DFT results

| Formula | Space group | Theory | Strongest IR peak position [cm^-1] | Band strength A of the most intense IR absorption [km/mol] | Combined IR intensity of all vibrational modes [km/mol] | Highest infrared-active longitudinal optical mode frequency [cm^-1] |
|---|---|---|---|---|---|---|
| cubic zirconium oxide sulfide | - | DFT (r2SCAN) | 503 | 1669 | 3185 | 626 |
| KBS$_{4}$O$_{12}$Cl$_{4}$ | No. 9 | DFT (r2SCAN) | 935 | 1275 | 10331 | 1419 |
| GdCu$_{2}$O$_{4}$ (gadolinium copper oxide) | No. 15 | r2SCAN and HSE06 | 582 | 733 | 3718 | 676 |
| nchwaningite (Mn$_{2}$SiO$_{3}$(OH)$_{2}$·H$_{2}$O) | - | r2SCAN+U+rVV10 and HSE06 | 2826 | 3146 | 12810 | 3720 |
| PdGeSe3 | C2/m | r2SCAN+rVV10 and r2SCAN | 247 | 199 | 436 | 310 |
| MgPt(BO3)2 | R-3 | DFT (r2SCAN) | 1235 | 6451 | 8981 | 1382 |
| Er$_{2}$O$_{2}$S (erbium oxysulphide) | No. 164 | DFT (r2SCAN) | 387 | 1691 | 3480 | 567 |
| SrY$_{2}$Te$_{4}$ (strontium yttrium telluride) | No. 10 | r2SCAN+rVV10 and r2SCAN | 137 | 476 | 1725 | 206 |
| Sr3Fe2O5Br2 | I4/mmm | r2SCAN+U+rVV10 and HSE06 | 294 | 3689 | 8217 | 803 |
| YScO$_{3}$ (yttrium orthoscandate) | No. 73 | DFT (r2SCAN) | 405 | 676 | 4806 | 679 |
| Ag3InTiSe4 | P-43m | r2SCAN+rVV10 and r2SCAN | 303 | 651 | 1079 | 313 |
| ZnSb$_{2}$F$_{12}$ (zinc hexafluoroantimonate) | No. 2 | r2SCAN+rVV10 and r2SCAN | 585 | 425 | 2925 | 724 |